When Mg on Si's site next to Ti on Si's site in 4H-SiC (P63mc) (4H polytype, charge 0, spin 1, on the quasi-cubic site of Si and the quasi-cubic site of Si, about C1 symmetry) is calculated with PBEsol on HSE06 geometries (remark: the ground state is unsure), the net spin on all the C atoms is 1.73 electrons, the net spin on all the Mg atoms is 0.08 electrons, the net spin on all the Si atoms is 0.14 electrons and the net spin on all the Ti atoms is 0.04 electrons.

We ran DD-PBE0 on HSE06 geometries on a magnesium–silicon defect pair (Mg_C–Si_C) in C (Fd-3m) (-1 charge state, S = 1/2, symmetry close to Cs) and found that its net spin on all the C atoms is 0.96 electrons, its net spin on all the Mg atoms is 0.03 electrons and its net spin on all the Si atoms is 0.02 electrons.

When C on O's site next to Ta on Hf's site in monoclinic HfO2 (P21/c) (charge 0, spin 1/2, on the O site with 4 Hf at a mean 2.20 Å, about C1 symmetry) is calculated with r²SCAN on HSE06 geometries (remark: this charge is never the stable one), the net spin on all the C atoms is 0.68 electrons, the net spin on all the Hf atoms is 0.11 electrons, the net spin on all the O atoms is 0.22 electrons and the net spin on all the Ta atoms is -0.01 electrons.

When C on Si's site next to interstitial Li in alpha-quartz SiO2 (P3221) (charge 0, spin 1/2, about C1 symmetry) is calculated with PBEsol on HSE06 geometries, the net spin on all the C atoms is 0.63 electrons, the net spin on all the Li atoms is 0.01 electrons, the net spin on all the O atoms is 0.33 electrons and the net spin on all the Si atoms is 0.03 electrons.